Simulation summary

Compound & System & Theory & Remark & Activation barrier relative to the adsorbed reactant [eV] \\
\hline
reaction Ru(EtCp)(dmpd)* → Ru(EtCp)* + dmpd* on Ru(10-15) precovered with 1.2 dmpd per nm² & 1.69 nm² cell, dmpd: 2,4-dimethylpentadienyl & RPBE//rev-vdW-DF2 & the reactant is unbound in this method, so this means little & 0.19 \\